| Compound | Theory | Remark | Result |
|---|---|---|---|
| the asymmetric 43.1° grain boundary (3 -15 5)/(13 -9 3) (Σ37) in fcc Rh | r2SCAN meta-GGA | not checked against measurements | GBE 1.62 J/m2 |
| asymmetric 27.8° grain boundary (2 -8 7)/(-10 4 1) (Σ13) in fcc Al | GGA-PBEsol | not checked against measurements; sensitive to the k-points | GBE 0.52 J/m2 |
| the Σ77 (645)[11-2] symmetric tilt grain boundary in fcc Cu | RPBE | the same calculation in r2SCAN missed its lab check | grain boundary formation energy 0.652 J/m2 |
| the asymmetric 43.2° grain boundary (5 -8 4)/(-10 -2 1) (Σ35) in bcc W | r2SCAN meta-GGA | not checked against measurements | GBE 2.64 J/m2 |